We ran r²SCAN on a Co$_{\mathrm{Cr}}$ center (site 2 of 2) in Au1 C2 Cr4 Ge1 [P-6m2, No. 187] (substitution level 1/16) (remark: doubtful: the cells may be in different spin or electronic states, so their differences needn't come from the stated change) and found that its unit cell dimension a is 2.976 angstrom, its c lattice constant is 12.68 angstrom, its ⟨d⟩ from the doped site to its 3 NNs is 1.982 angstrom and its ΔV$_{atom}$/V$_{atom}$ is 7.329 %.
When a neutral V$_{\mathrm{Sb}}$ center (site 1 of 2) in As5 In7 Sb2 [Cm, No. 8] (42-atom simulation cell, with respect to the elemental phases) is calculated with r2SCAN+SOC (remark: doubtful: it includes the strain energy of another functional's geometry), the defect formation enthalpy ΔH$_{f}$ is 1.98 eV.
We ran r2SCAN+SOC on a W$_{\mathrm{Hf}}$ center in C6 Hf1 Ta5 [P-3m1, No. 164] (substitution level 1/4) and found that its DOS near E$_{F}$ (about ±0.4 eV) is 0.289 states/eV per atom.
When ordered PbS$_{0.25}$Se$_{0.5}$Te$_{0.25}$(11-20) [R3m, No. 160] (thickness t = 10.8 Å) is calculated with GGA-PBEsol, the ionization potential is 4.59 eV.
When ordered Mg$_{0.2}$Cd$_{0.2}$Zn$_{0.6}$Te(010) [Cm, No. 8] (thickness t = 8.8 Å) is calculated with HISS+SOC, the EA is 3.12 eV.
When a neutral V$_{\mathrm{Zr}}$ center (site 1 of 3) in ordered Hf$_{1.5}$Zr$_{1.5}$CN$_{2}$ [P3m1, No. 156] (36 atoms per supercell) is calculated with HISS, the DOS near E$_{F}$ (about ±0.4 eV) is 0.201 states/eV per atom.
When Ca1 La2 Te3(10-10) [P-3m1, No. 164] (thickness t = 3.9 Å) is calculated with HSE06, the DOS near E$_{F}$ (about ±0.2 eV) is 0.949 states/eV per atom.
When a Pt$_{\mathrm{Ni}}$ center in Co1 Hf1 Ni1 Si3 [R3m, No. 160] (substitution level 1/4) is calculated with GGA-PBEsol, the energy of substitution is -0.57 eV.
When an In$_{\mathrm{Sc}}$ center (8-fold site) in Ge3 Sc5 [P6$_{3}$/mcm, No. 193] (substitution level 1/20) is calculated with PET-OMat-S (machine-learned potential), the energy of substitution is 1.71 eV.
Experiment gives GaP0.5As0.5 (alloy, F-43m) a smallest direct gap of 2.04 eV (polycrystal, 1e+17 carriers per cm³, 300 K, electroreflectance). When ordered GaP$_{0.5}$As$_{0.5}$(010) [P2$_{1}$/m, No. 11] (thickness t = 9.8 Å) is calculated with HSE06, the calculated E$_{g}$ (direct) is 1.536 eV.
We ran PET-OMat-S (machine-learned potential) on a neutral V$_{\mathrm{La}}$ center (site 1 of 4) in H-type lanthanum pyrosilicate (44-atom simulation cell, with respect to the elemental phases) and found that its defect formation enthalpy ΔH$_{f}$ is 13.90 eV.
We ran r²SCAN on As1 Ca1 Li1(001) [Pnma, No. 62] (thickness t = 7.8 Å) and found that its ionization potential is 2.74 eV.
When Se substituting for Te in PdTe2O5 [C2/c] (1 in 8) is calculated with HSE06, the energy of substitution is 0.55 eV.
We ran PET-OMat-S (machine-learned potential) on Au1 Cu5 Sn6 [P-31m, No. 162] and found that its volume per atom is 20.3 Å^3/atom.
When the (10-10) surface of SnBr$_{2}$ (stannous bromide) [P6$_{3}$/m, No. 176] (thickness t = 14.3 Å) is calculated with r²SCAN, the EA is 3.55 eV.
We ran HSE06 on Ca1 In1 La1 Zn1 [F-43m, No. 216] (remark: doubtful: it includes the strain energy of another functional's geometry) and found that its formation energy per atom is -0.47 eV per atom.
We ran r²SCAN on a (110)-oriented film of Fe1 Pd2 Zn1 (t ≈ 8 Å, outermost Zn atoms replaced with In) and found that its magnetization M is 0.87 μB/atom.
We ran GGA-PBEsol on a neutral V$_{\mathrm{Sc}}$ center in B2 Ir5 Sc2 Si1 [P4/mbm, No. 127] (40-atom simulation cell, with respect to the elemental phases) and found that its defect formation enthalpy ΔH$_{f}$ is 4.21 eV.
We ran r²SCAN on Pd1 Sr1 Te1 [P6$_{3}$/mmc, No. 194] and found that its unit cell dimension a is 4.648 angstrom and its c lattice constant is 8.528 angstrom.
When a Ge$_{\mathrm{Al}}$ center (site 2 of 4) in ordered In$_{0.125}$Ga$_{0.375}$Al$_{0.5}$P [R3m, No. 160] (substitution level 1/12) is calculated with r²SCAN (remark: doubtful), the total spin moment m$_{s}$ of the cell is 0.250 Bohr magnetons and the maximum local spin moment is 0.041 Bohr magnetons.
We ran r²SCAN on a neutral V$_{\mathrm{Co}}$ center (site 2 of 2) in Co2 Ir1 Rh1 [I-4m2, No. 119] (36 atoms per supercell) and found that its DOS near E$_{F}$ (about ±0.4 eV) is 1.131 states/eV per atom, its DOS spin polarization near E$_{F}$ is -17.99 %, its total spin moment m$_{s}$ of the cell is 40.27 Bohr magnetons and its maximum local spin moment is 2.095 Bohr magnetons.
When a neutral In vacancy (site 2 of 2) in Sc3In2Al3N8 [P3m1] (48-atom cell, from the pure elements) is calculated with r²SCAN, the defect formation enthalpy ΔH$_{f}$ is 6.26 eV.
We ran HSE06 on a neutral Sr$_{\mathrm{i}}$ center in At1 O6 Rh1 Sr1 [P312, No. 149] (27 atoms per supercell) and found that its calculated widest DOS gap near the Fermi level E$_{F}$ is 1.839 eV and its calculated occupied-unoccupied gap is 0.000 eV.
When a Ru$_{\mathrm{Fe}}$ center in Co5 Fe1 [P-62m, No. 189] (substitution level 1/6) is calculated with GGA-PBEsol, the energy of substitution is 0.39 eV.